{"formula": "InGaZnO4 (amorphous, low density, 5.24 g/cm³)", "case": "O atom (bonded to 1 Ga and 2 Zn; 2.85 Å from the defect) at interstitial H (charge -1; as a hydroxyl; nearest metals Zn at 2.4 Å, Zn at 2.4 Å, Ga at 2.7 Å, In at 3.0 Å and Zn at 3.4 Å)", "xc": "LAK on r2SCAN geometries", "remark": "such values missed their lab check; a learned potential made the glass; metals trap two of the electrons, and in HSE06 such forms are almost never as stable as charge +1; includes a lasting rearrangement of the glass", "quadrupole coupling C_Q of ¹⁷O [MHz]": 4.87}
{"formula": "In-Ga-Zn oxide (amorphous, 4:1:1 metal atomic ratio)", "case": "O atom (bonded to 3 In and 1 Ga; 2.52 Å from the defect) at an O vacancy holding one H (charge -1; as H on metal; the missing O was bonded to 4 In; nearest metals In at 1.8 Å, In at 2.0 Å, In at 2.6 Å, In at 2.8 Å and In at 3.4 Å)", "xc": "LAK on r2SCAN geometries", "remark": "such values missed their lab check; a learned potential made the glass; it may ionize in a larger cell; metals trap two of the electrons, and in HSE06 such forms are almost never as stable as charge +1", "quadrupole coupling C_Q of ¹⁷O [MHz]": -1.85}